rhombohedral In2AgBa in R3m, no. 160 was studied in r²SCAN, where its real part of the dielectric constant at a wavelength of 633 nm equals -3.2 and its ε2 at 633 nm equals 12.
orthorhombic Zn5RhZr6 in Immm, no. 71 was studied in r²SCAN, where its computed band gap equals 0.0 eV.